First-principles data

r²SCAN+rVV10 predicts that Pt2CrSe2 [P2/c, No. 13] has a density of 10.00 g/cm³, an energy above competing phases of 355 meV/atom, a cohesive energy of 4.42 eV/atom and a states at Fermi level of 0.43 per eV per atom.